Computed values

When RbAgTe in P-6m2 is calculated with vdW-DF3-opt2, the bulk modulus K is 27 GPa. We ran PBEsol on Pt2CuGa in Cmmm and found that its bulk modulus K is 218 GPa. We ran HSE06 on RbAg2YCl6 in R-3 and found that its bulk modulus K is 14 GPa. We ran PBEsol on ZrFe4Co in R3m and found that its bulk modulus K is 176 GPa. We ran MACE-MPA-0 (machine-learned potential) on Zn5CdS4Te2 in Cm and found that its bulk modulus K is 53 GPa. We ran PBEsol on SrMg2P2O8 in P-3 and found that its bulk modulus K is 80 GPa. When ScPdNiIn in F-43m is calculated with PBEsol, the bulk modulus K is 135 GPa. We ran HSE06 on Sb2AlP2As in P-3m1 and found that its bulk modulus K is 89 GPa.